Calculated properties

Crystal	Symmetry	System	Method	Cell parameter along the c axis [Å]	avg. dopant–NN distance (14 neighbors) [Å]	Relative change in volume per atom [%]
Cu4Al3	R-3	Zn substituting for Cu (next to 7 Al and 7 Cu), 6.25% Zn	DFT-PBEsol	5.104	2.744	1.350